Simulation summary

Task: estimate the HISS result for the (110) surface of Zr3CAs in Cmcm (6.6 Å film).
Answer: workfunction 3.34 eV

Q: What does PET-OMAD-S (machine-learned potential) give for ZrBe2 in P6/mmm?
A: The heat of formation is -0.16 eV atom⁻¹.

Q: What does r2SCAN give for Au3Ba6As2P in Immm?
A: The heat of formation is -1.12 eV atom⁻¹.

Q: What does WC give for the Ba_{Ca} defect in Sn2Pd4CaSr in P-6m2 (on 1 of 4 sublattice sites) (remark: doubtful: it includes the strain energy of another functional's geometry)?
A: The substitution energy is 0.63 eV.

Task: estimate the LC-ωPBE result for SnTiBa2O6 in Pmm2.
Answer: calculated widest gap in the density of states around EF 9.230 eV and calculated occupied-unoccupied gap 9.230 eV

Task: estimate the PBEsol result for Cs2NaTbCl6 in Fm-3m.
Answer: largest single-site spin moment (m_max) 5.856 μ_B

Task: estimate the HSE06 result for the Ge_{As} defect in SnMgPAs in I2_12_12_1 (on 1 of 8 sublattice sites) (remark: doubtful).
Answer: calculated widest gap in the density of states around EF 0.604 eV

Task: estimate the HISS result for a (010)-oriented surface of Ag2Te3 in Immm (13.0-Å-thick slab).
Answer: calculated band gap Eg 0.00 eV

Q: What does r2SCAN+SOC give for CaRhGe2 in C2/m?
A: The N(E) within ~0.4 eV of EF is 0.472 states/eV per atom.

Q: What does HSEsol give for Cu3Ag5Co4 in P3m1?
A: The N(E) within ~0.4 eV of EF is 0.299 states/eV per atom, the near-EF spin polarization is -25.85 % and the largest single-site spin moment (m_max) is 2.267 μ_B.

Q: What does r2SCAN give for a neutral In vacancy (5-fold site) in CaPd2In7 in I4/mmm (30-atom cell)?
A: The greatest distance moved by any host atom is 0.198 Å.

Task: estimate the r2SCAN result for the Ta_{Ca} defect in Pd2CaP2 in P2/m (on 1 of 6 sublattice sites).
Answer: N(E) within ~0.4 eV of EF 0.370 states/eV per atom

Q: What does HSE06 give for the neutral Ti_{W} defect (next to 8 W) in W3Ti in Fm-3m (calculated in a cell of 32 atoms)?
A: The N(E) within ~0.4 eV of EF is 0.768 states/eV per atom.

Task: estimate the optB88-vdW result for Zr6InBi in Pm-3.
Answer: calculated band gap Eg 0.00 eV

Task: estimate the PBEsol result for VInGa3 in R-3m.
Answer: N(E) within ~0.4 eV of EF 0.797 states/eV per atom, near-EF spin polarization -15.77 %, largest single-site spin moment (m_max) 0.475 μ_B and E_mix (ref. VGa4 and VIn4, both Im-3m) 9.349 meV per atom

Task: estimate the PET-MAD-S 1.6 (machine-learned potential) result for the neutral v_{Tl} defect (site 2 of 2) in Tl3FrI4 in Cmmm (32-atom supercell, elemental reference states).
Answer: formation enthalpy 0.39 eV